DFT results

DFT-r2SCAN gives an O atom (bonded to 2 In and 2 Zn; 3.01 Å from the defect) at an O vacancy holding two H (charge 0; as two H on metals; the missing O was bonded to 1 In, 1 Ga and 1 Zn; nearest metals Ga at 1.7 Å, Zn at 1.8 Å, In at 2.7 Å, Zn at 2.8 Å and In at 3.5 Å) in amorphous InGaZnO4 of low density (5.24 g/cm³) (remark: not checked against measurements; a learned potential made the glass; with the core hole its sign may differ) an initial-state O 1s core-level shift (CLS) from the mean O binding energy in the defect-free film of -0.17 eV and an O 1s binding energy shift without final-state effects, relative to the same atom in the absence of the defect of -0.05 eV.